Simulation summary

When RhAsTe (P213) is calculated with PBEsol+DMFT, the maximum dynamically screened moment of a d shell in the paramagnetic state is 0.035 Bohr magnetons and the largest instantaneous d-electron local moment is 1.158 Bohr magnetons.
We ran PBEsol+DMFT on CuCN2 (Cmcm) and found that its maximum dynamically screened moment of a d shell in the paramagnetic state is 0.055 Bohr magnetons, its largest instantaneous d-electron local moment is 0.580 Bohr magnetons and its m*/m_band is 1.078.
When neutral Vac_Se (site 2 of 4) in Pt2VMoSe8 (P2) (24-atom cell) is calculated with PBEsol+DMFT, the maximum dynamically screened moment of a d shell in the paramagnetic state is 0.508 Bohr magnetons and the largest instantaneous d-electron local moment is 1.902 Bohr magnetons.
We ran PBEsol+DMFT on NiSrS3 (P63/mmc) and found that its maximum dynamically screened moment of a d shell in the paramagnetic state is 0.053 Bohr magnetons, its largest instantaneous d-electron local moment is 1.024 Bohr magnetons and its m*/m_band is 1.048.
When Mn4RhCo3 (I4/mmm) is calculated with PBEsol+DMFT, the maximum dynamically screened moment of a d shell in the paramagnetic state is 3.414 Bohr magnetons and the largest instantaneous d-electron local moment is 3.607 Bohr magnetons.
We ran PBEsol+DMFT on neutral Hf_V in PtVHf2N (P4/mmm) (30-atom cell) and found that its maximum dynamically screened moment of a d shell in the paramagnetic state is 1.047 Bohr magnetons and its largest instantaneous d-electron local moment is 2.049 Bohr magnetons.
When FeYSi (P4/nmm) is calculated with PBEsol+DMFT, the maximum dynamically screened moment of a d shell in the paramagnetic state is 0.284 Bohr magnetons, the largest instantaneous d-electron local moment is 1.690 Bohr magnetons and the m*/m_band is 1.253.
We ran PBEsol+DMFT on AlIrTiMg (F-43m) and found that its maximum dynamically screened moment of a d shell in the paramagnetic state is 0.044 Bohr magnetons and its largest instantaneous d-electron local moment is 1.636 Bohr magnetons.